hexagonal LaCu₂(10-11) deposited on hexagonal MoSe₂(0001) by r²SCAN+rVV10 (remark: this method failed a lab check: work of separation) => work of separation per unit area 1.00 J/m^2
δ-NbN(100) deposited on orthorhombic Ba₂PdF₆(100) by r²SCAN+rVV10 (remark: this method failed a lab check: work of separation) => work of separation per unit area 1.31 J/m^2